Calculated properties

Compound  Symmetry  Case  Theory  Remark  Result
Hf3Zr2V3N8  R3m  C substituting for N (site 3 of 8), 12.5% C  PBEsol  doubtful: the cell's symmetry or starting geometry may have kept it from a lower structure  density of states within about 0.4 eV of the Fermi level 0.549 states/eV per atom
La4Si3  I-43d, No. 220  -  HSE06  doubtful: the average over energy may be far from the value at the Fermi level itself, and can even change the other way  density of states within about 0.4 eV of the Fermi level 0.307 states/eV per atom
MnFe4Ni15  P4/mmm  -  TASK  -  density of states within about 0.4 eV of the Fermi level 0.550 states/eV per atom; spin polarisation near the Fermi level -50.03 %; largest spin moment on one atom 3.833 μB
YRu2Ga2B  P4/mmm, No. 123  Cu on the Ru site, 1 out of 8  PBEsol  -  density of states within about 0.4 eV of the Fermi level 0.417 states/eV per atom